formula & symmetry & functional & result \\
\hline
NiPd$_2$Cu$_6$ & C2/m & r2SCAN & ⟨q$_{Bader}$⟩(Ni) 0.12 e; ⟨q$_{Bader}$⟩(Pd) -0.37 e; ⟨q$_{Bader}$⟩(Cu) 0.10 e \\
C13H12ClNO & P-1 & r2SCAN+rVV10 & ⟨q$_{Bader}$⟩(C) 0.08 e; ⟨q$_{Bader}$⟩(H) 0.14 e; ⟨q$_{Bader}$⟩(O) -1.24 e; ⟨q$_{Bader}$⟩(N) -1.20 e; ⟨q$_{Bader}$⟩(Cl) -0.27 e \\
LaCo$_2$SbN & Cmcm & r2SCAN & ⟨q$_{Bader}$⟩(La) 1.67 e; ⟨q$_{Bader}$⟩(Co) 0.12 e; ⟨q$_{Bader}$⟩(Sb) -0.44 e; ⟨q$_{Bader}$⟩(N) -1.48 e \\
Ca5As3 & P63/mcm & r2SCAN+rVV10 & ⟨q$_{Bader}$⟩(Ca) 1.34 e; ⟨q$_{Bader}$⟩(As) -2.12 e \\
LaIrSb & I41md & r2SCAN+rVV10 & ⟨q$_{Bader}$⟩(La) 1.62 e; ⟨q$_{Bader}$⟩(Ir) -1.30 e; ⟨q$_{Bader}$⟩(Sb) -0.32 e \\
PbFe(SeO$_4$)$_2$ & C2/m & r2SCAN+U & ⟨q$_{Bader}$⟩(Pb) 1.58 e; ⟨q$_{Bader}$⟩(Fe) 1.58 e; ⟨q$_{Bader}$⟩(Se) 2.97 e; ⟨q$_{Bader}$⟩(O) -1.14 e \\
Y$_4$CP & C2/c & r2SCAN+rVV10 & ⟨q$_{Bader}$⟩(Y) 1.14 e; ⟨q$_{Bader}$⟩(C) -2.43 e; ⟨q$_{Bader}$⟩(P) -2.14 e \\
ordered Rb$_{0.5}$K$_{1.5}$Te & #115 & r2SCAN+rVV10 & ⟨q$_{Bader}$⟩(Rb) 0.75 e; ⟨q$_{Bader}$⟩(K) 0.78 e; ⟨q$_{Bader}$⟩(Te) -1.54 e \\
InTe$_2$ & C2/m & r2SCAN+rVV10 & ⟨q$_{Bader}$⟩(In) 0.84 e; ⟨q$_{Bader}$⟩(Te) -0.42 e \\
La$_4$SnCSb & Cmcm & r2SCAN & ⟨q$_{Bader}$⟩(La) 1.44 e; ⟨q$_{Bader}$⟩(Sn) -1.99 e; ⟨q$_{Bader}$⟩(C) -1.94 e; ⟨q$_{Bader}$⟩(Sb) -1.82 e \\
IrPS & P2$_1$/c & r2SCAN & ⟨q$_{Bader}$⟩(Ir) 0.18 e; ⟨q$_{Bader}$⟩(P) 0.35 e; ⟨q$_{Bader}$⟩(S) -0.53 e \\
BaCaPd4 & F-43m & r2SCAN & ⟨q$_{Bader}$⟩(Ba) 1.13 e; ⟨q$_{Bader}$⟩(Ca) 1.39 e; ⟨q$_{Bader}$⟩(Pd) -0.63 e \\
Y$_3$Mg$_3$Au$_2$Zn & P$\bar{6}$2m & r2SCAN & ⟨q$_{Bader}$⟩(Y) 1.62 e; ⟨q$_{Bader}$⟩(Mg) 1.30 e; ⟨q$_{Bader}$⟩(Au) -2.87 e; ⟨q$_{Bader}$⟩(Zn) -3.04 e \\
Ca$_2$Mg$_3$Zn & P6$_3$/mmc & r2SCAN & ⟨q$_{Bader}$⟩(Ca) 1.25 e; ⟨q$_{Bader}$⟩(Mg) 0.13 e; ⟨q$_{Bader}$⟩(Zn) -2.87 e \\
CaLaAu2 & Fm-3m & r2SCAN & ⟨q$_{Bader}$⟩(Ca) 1.38 e; ⟨q$_{Bader}$⟩(La) 1.51 e; ⟨q$_{Bader}$⟩(Au) -1.45 e \\
BaTcF6 & R-3 & r2SCAN & ⟨q$_{Bader}$⟩(Ba) 1.79 e; ⟨q$_{Bader}$⟩(Tc) 2.41 e; ⟨q$_{Bader}$⟩(F) -0.70 e \\
TaNbS$_4$ & P$\bar{6}$m2 & r2SCAN+rVV10 & ⟨q$_{Bader}$⟩(Ta) 1.87 e; ⟨q$_{Bader}$⟩(Nb) 1.73 e; ⟨q$_{Bader}$⟩(S) -0.90 e \\
vanadium monoarsenide (VAs) & I4$_1$md & r2SCAN & ⟨q$_{Bader}$⟩(V) 1.06 e; ⟨q$_{Bader}$⟩(As) -1.06 e \\
Nb$_2$VW & Fm$\bar{3}$m & r2SCAN & ⟨q$_{Bader}$⟩(Nb) 0.41 e; ⟨q$_{Bader}$⟩(V) 0.47 e; ⟨q$_{Bader}$⟩(W) -1.30 e \\
LaSiF & Cmcm & r2SCAN & ⟨q$_{Bader}$⟩(La) 1.81 e; ⟨q$_{Bader}$⟩(Si) -0.96 e; ⟨q$_{Bader}$⟩(F) -0.84 e \\
Ag$_2$ZnAl$_2$ & C2/c & r2SCAN & ⟨q$_{Bader}$⟩(Ag) -0.70 e; ⟨q$_{Bader}$⟩(Zn) -0.11 e; ⟨q$_{Bader}$⟩(Al) 0.76 e \\
CuScSb$_2$S$_5$ & Cmc2$_1$ & r2SCAN+rVV10 & ⟨q$_{Bader}$⟩(Cu) 0.51 e; ⟨q$_{Bader}$⟩(Sc) 1.84 e; ⟨q$_{Bader}$⟩(Sb) 1.27 e; ⟨q$_{Bader}$⟩(S) -0.98 e \\
BaMg$_2$Pt$_3$ & P6/mmm & r2SCAN & ⟨q$_{Bader}$⟩(Ba) 1.25 e; ⟨q$_{Bader}$⟩(Mg) 1.56 e; ⟨q$_{Bader}$⟩(Pt) -1.45 e \\
YMgPdCu & F-43m & r2SCAN & ⟨q$_{Bader}$⟩(Y) 1.63 e; ⟨q$_{Bader}$⟩(Mg) 1.51 e; ⟨q$_{Bader}$⟩(Pd) -1.90 e; ⟨q$_{Bader}$⟩(Cu) -1.24 e \\
C$_{12}$H$_{11}$BrO$_4$ & P$\bar{1}$ & r2SCAN+rVV10 & ⟨q$_{Bader}$⟩(C) 0.32 e; ⟨q$_{Bader}$⟩(H) 0.09 e; ⟨q$_{Bader}$⟩(O) -1.16 e; ⟨q$_{Bader}$⟩(Br) -0.21 e \\
Cu$_6$Zn$_2$Ge & P$\bar{1}$ & r2SCAN & ⟨q$_{Bader}$⟩(Cu) -0.05 e; ⟨q$_{Bader}$⟩(Zn) 0.22 e; ⟨q$_{Bader}$⟩(Ge) -0.13 e \\
Yb3TlN & Pm-3m & r2SCAN & ⟨q$_{Bader}$⟩(Yb) 1.39 e; ⟨q$_{Bader}$⟩(Tl) -2.20 e; ⟨q$_{Bader}$⟩(N) -1.98 e \\
InRuF$_6$ & R$\bar{3}$ & r2SCAN & ⟨q$_{Bader}$⟩(In) 2.23 e; ⟨q$_{Bader}$⟩(Ru) 1.87 e; ⟨q$_{Bader}$⟩(F) -0.68 e \\
Ag(O$_2$)F$_2$ & C2/m & r2SCAN+rVV10 & ⟨q$_{Bader}$⟩(Ag) 1.26 e; ⟨q$_{Bader}$⟩(O) 0.00 e; ⟨q$_{Bader}$⟩(F) -0.63 e \\
zinc monoantimonide (ZnSb) & P$\bar{1}$ & r2SCAN+rVV10 & ⟨q$_{Bader}$⟩(Zn) 0.31 e; ⟨q$_{Bader}$⟩(Sb) -0.31 e \\
TiGe2 & Cmcm & r2SCAN & ⟨q$_{Bader}$⟩(Ti) 1.30 e; ⟨q$_{Bader}$⟩(Ge) -0.65 e \\
K2NaLiTe2 & Ibam & r2SCAN+rVV10 & ⟨q$_{Bader}$⟩(K) 0.78 e; ⟨q$_{Bader}$⟩(Na) 0.80 e; ⟨q$_{Bader}$⟩(Li) 0.88 e; ⟨q$_{Bader}$⟩(Te) -1.62 e \\